Computed values

We ran r2SCAN+rVV10 on ZrSiSb (P4/nmm, no. 129) and found that its heat of formation is -0.66 eV/atom.

We ran r2SCAN+D4 on ordered Ag2I0.5Cl2.5 (C2/m, no. 12) and found that its calculated E_g is 0.81 eV.

We ran PET-MAD, harmonic (on a structure that the potential relaxed and DFT didn't) on KCO2(NO3) (P1) and found that its minimum optical mode frequency at Γ from a machine-learning force field (MLFF, imaginary modes negative) is 41 cm⁻¹, its maximum phonon frequency at Γ from a machine-learned interatomic potential (no NAC) is 2338 cm⁻¹, its MLIP-predicted frequency of the softest cell-doubling mode (negative for an unstable mode) is -67 cm⁻¹, its largest imaginary phonon frequency from a machine-learning potential (given as negative, 0 if none) is -67 cm⁻¹ and its phonon ω_max (MLIP) is 2364 cm⁻¹.

When Fr2SiF6 (Fm-3m, no. 225) is calculated with HSE06 (remark: without LO-TO splitting), the top zone-centre optical mode is 720 cm⁻¹.

When LuTi3H8 (Pm-3m, no. 221) is calculated with isotropic Eliashberg theory in PBEsol, the isotropic Eliashberg T_c is 0.0 K.

When LiCa2SiN3 (C2/c, no. 15) is calculated with r2SCAN (remark: without LO-TO splitting), the top zone-centre optical mode is 900 cm⁻¹.

When Heusler ScAu2In is calculated with linear response in PBEsol, the electron-phonon coupling constant λ is 0.65.

We ran r2SCAN on Mo4C2H (Fd-3m, no. 227) and found that its heat of formation is -0.07 eV/atom.

We ran HSE06 on YAgPo2 (P3m1, no. 156) and found that its calculated E_g is 1.29 eV.

When Bi2PtTeSe4 (P3m1) (compare: mixture) is calculated with PBE against the same mixture, the ΔE_PBE vs. competing-phase mixture is 33 meV per atom.

We ran HSE06+D3 on NbO2I (P21/m) and found that its heat of formation is -2.05 eV/atom.

When PdPt4Cd4 (I4/mmm) is calculated with PBEsol, the ω_log is 11.2 meV and the twice the first moment of the Eliashberg function α²F(ω) is 28 meV².

When KPO3 (potassium metaphosphate) (P21/c, no. 14) is calculated with r2SCAN, the crystallographic density D_x is 2.61 g/cm³, the signed distance to the hull of all other phases (positive above) is -75 meV per atom and the cohesive energy is 5.00 eV/atom. In experiments on KPO3 (phase not stated), the density is 2.393 g/cm³.

When TaNb2InC2 (R3m, no. 160) is calculated with r2SCAN, the lowest E_f (antisite pair) is 0.22 eV.

When double perovskite Sr2AlTaO6 (Fm-3m) (temperature: 300, grain: 20) is calculated with r2SCAN, the highest principal lattice thermal conductivity (LTC) at 300 K from an r2SCAN phonon BTE calculation is 9.05 W/m·K, the mean κ_lat at 300 K with no phonon–isotope scattering (r2SCAN phonon BTE) is 9.06 W/m·K, the 4ph scattering rate Γ_4ph normalised by the total rate for heat-carrying modes at 300 K (BTE with r2SCAN force constants) is 15 % and the Λ_50 at 300 K (phonon BTE, r2SCAN) is 6.9 nm.

When CdIn3 (R-3m, no. 166) is calculated with r2SCAN, the crystallographic density D_x is 7.34 g/cm³, the cohesive energy is 2.05 eV/atom and the total density of states (TDOS) at E_F is 0.40 per eV per atom.